Simulation summary

Cs<sub>3</sub>AcV<sub>2</sub>O<sub>8</sub> [P-3m1, trigonal] by r²SCAN => calculated E<sub>gap</sub> 3.99 eV
Sr3Ni6Sb4As2 [Immm] by r²SCAN => perceptual lightness L* 74, CIE a* 4, b* (CIELAB color) 16, CIELAB chroma 17
Na3PbF6 [R3] by HSE06 => calculated minimum direct band gap 1.57 eV, calculated band gap in the presence of spin-orbit coupling 1.28 eV
CaMg2S3 [P-3m1] by r²SCAN => hole eff. mass (ab plane) 1.6 m₀, hole mass parallel to the c-axis 0.42 m₀
CeGdS3 [Pnma] by r²SCAN => V<sub>zz</sub>(Gd) -5.94 ×10²¹ V/m², EFG asymmetry parameter η at the Gd site 0.73, magnitude of C<sub>Q</sub>(Gd) 182 MHz, highest-frequency Gd NQR line 99.1 MHz
Rh3Sn [I4/mmm] by r²SCAN => formation enthalpy -0.27 eV/atom
Ba<sub>2</sub>ZnGa<sub>3</sub>Ge<sub>4</sub> [P-4m2, tetragonal] by r²SCAN => reflectivity at 450 nm 59 %, reflectivity at 550 nm 55 %, reflectivity at 633 nm 54 %, reflectivity at 650 nm 54 %
DyPdSn [Pnma, orthorhombic] by r²SCAN => V<sub>zz</sub>(Pd) 4.68 ×10²¹ V/m², EFG asymmetry parameter η at the Pd site 0.30, magnitude of C<sub>Q</sub>(Pd) 74.7 MHz, highest-frequency Pd NQR line 22.0 MHz, V<sub>zz</sub>(Sn) 11.7 ×10²¹ V/m², EFG asymmetry parameter η at the Sn site 0.00
MgFe<sub>3</sub>Cr<sub>8</sub>O<sub>16</sub> [P-4m2, tetragonal] by r2SCAN+U => average volume per atom 10.5 Å^3/atom
Cs<sub>3</sub>KCl<sub>4</sub> [Cmmm, orthorhombic] by r2SCAN+rVV10 => mean atoms-in-molecules (AIM) basin volume for Cs 39.3 Å3, mean atoms-in-molecules (AIM) basin volume for K 23.4 Å3, mean atoms-in-molecules (AIM) basin volume for Cl 39.9 Å3
GdAgTl [P-6m2, hexagonal] by r²SCAN => Gd atomic magnetic moment μ(Gd) 7.29 μ_B
TiPt<sub>6</sub>In [P4/mmm, tetragonal] by r²SCAN => shortest Pt–Pt distance 2.74 Å, Ti–Pt nearest-neighbor distance 2.74 Å, Pt–In nearest-neighbor distance 2.80 Å